Computed values

hybrid DFT (HSE06) run on SrTiO3 (R-3c, No. 167), Co substituting for Ti (remark: By its imaginary polar vibration the perfect crystal would distort at 0 K, and these numbers are for the undistorted form) finished: (0/-) level relative to the valence band maximum = 0.76 eV, (0/-) level's depth below the conduction band minimum = 2.64 eV, (-/2-) level relative to the valence band maximum = 1.71 eV, (-/2-) level's depth below the conduction band minimum = 1.69 eV
hybrid DFT (HSE06) run on beta-NaGaO2, C substituting for O, at (0.04, 0.59, 0.36), Wyckoff 4a (remark: further charges may be stable) finished: (4+/3+) level relative to the valence band maximum = 1.18 eV, (4+/3+) level's depth below the conduction band minimum = 3.48 eV, (3+/2+) level relative to the valence band maximum = 1.29 eV, (3+/2+) level's depth below the conduction band minimum = 3.36 eV, (2+/0) level relative to the valence band maximum = 2.23 eV, (2+/0) level's depth below the conduction band minimum = 2.42 eV
r2SCAN with HSE06 band edges run on CuBSeS (Cc, No. 9), vacant S site finished: (2+/0) level relative to the valence band maximum = 0.24 eV, (2+/0) level's depth below the conduction band minimum = 2.13 eV, (0/-) level relative to the valence band maximum = 1.21 eV, (0/-) level's depth below the conduction band minimum = 1.16 eV, (-/2-) level relative to the valence band maximum = 1.86 eV, (-/2-) level's depth below the conduction band minimum = 0.52 eV
DFT (r2SCAN) run on cubic Sc2O3 (Ia-3), interstitial H next to interstitial H finished: (2+/0) level relative to the valence band maximum = 2.59 eV, (0/2-) level relative to the valence band maximum = 3.30 eV